[r2SCAN molecular dynamics] (2×1)-reconstructed Si0.5Ge0.5(100) surface with one H bonded to each dimer atom and 0.8 HCl per nm² added afterward, recoil ejection of GeH2 from the surface, kick along the outward normal to the group GeH2 as a whole, which has 1 Ge-Si and 1 Ge-Ge bonds to the surface and whose Ge lies 1.76 Å below the highest atom, 1.22 nm² cell at 0 K, one trajectory after a recoil of 5.417 eV: upward displacement of the GeH2 after 13.99 fs = 0.51 Å, upward displacement of the GeH2 after 31.59 fs = 1.06 Å, upward displacement of the GeH2 after 51.39 fs = 1.53 Å, upward displacement of the GeH2 after 82.85 fs = 2 Å, upward displacement of the GeH2 after 142.75 fs = 2.51 Å